Simulation summary

| Formula | System | Method | Remark | Zn 2p core-level binding energy shift relative to the Zn average in the defect-free film [eV] |
|---|---|---|---|---|
| amorphous Ga-Zn oxide (Ga:Zn = 1:1) | Zn atom (with a share of the trapped electrons; neighbours O at 1.92, 2.22 and 2.30 Å; nearest metal Zn at 2.39 Å; 1.66 Å from the defect) at an O vacancy holding one H (charge -1; as H on metal; the missing O was bonded to 1 Ga and 3 Zn; nearest metals Zn at 1.7 Å, Ga at 1.7 Å, Zn at 1.8 Å, Zn at 2.1 Å and Zn at 3.7 Å) | r²SCAN ΔSCF | not checked against measurements; a learned potential made the glass; it may ionize in a larger cell; metals trap two of the electrons; without the cell's charged background, about 0.2 eV higher per unit of positive charge | -0.49 |
| a-In–Ga–Zn–O with cation ratio In:Ga:Zn = 1:1:4 | Zn atom (with a share of the trapped electrons; neighbours O at 1.93, 2.07 and 2.08 Å; nearest metal Zn at 2.59 Å; 1.62 Å from the defect) at an O vacancy (charge 0; the missing O was bonded to 4 Zn; nearest metals Zn at 1.6 Å, Zn at 1.7 Å, Zn at 1.8 Å, Zn at 1.8 Å and Ga at 3.5 Å) | HSE06 ΔSCF on r²SCAN geometries | not checked against measurements; a learned potential made the glass | 0.54 |